{"compound": "Mo", "space_group": "Im-3m", "system": "ordered alloy with Fe on 1 of 16 Mo sites, neutral Mo15Fe cell of symmetry Pm-3m", "method": "PBEsol", "average lattice constant a (per host unit cell) [Å]": 3.115}
{"compound": "TiN", "space_group": "Fm-3m", "system": "ordered alloy with W on 1 of 8 Ti sites, neutral Ti7WN8 cell of symmetry Fm-3m", "method": "PBEsol", "average lattice constant a (per host unit cell) [Å]": 4.215}
{"compound": "aluminium nitride (AlN)", "space_group": "P63mc, No. 186", "system": "ordered substitutional alloy with Sn occupying 1/8 of the Al sites, wurtzite structure, neutral Al7SnN8 cell of symmetry Cm", "method": "PBEsol", "remark": "may be of another magnetic state", "average lattice constant a (per host unit cell) [Å]": 3.171, "mean lattice constant b of the host's cell [Å]": 3.165, "mean cell parameter c, normalised to the host cell [Å]": 5.147, "mean cell angle β of the host's cell [°]": 89.83, "mean cell angle γ of the host's cell [°]": 119.94}
{"compound": "wolfram (W)", "space_group": "Im-3m, No. 229", "system": "ordered substitutional alloy with Zr occupying 1/16 of the W sites, neutral W15Zr cell of symmetry Pm-3m", "method": "RPBE", "average lattice constant a (per host unit cell) [Å]": 3.212}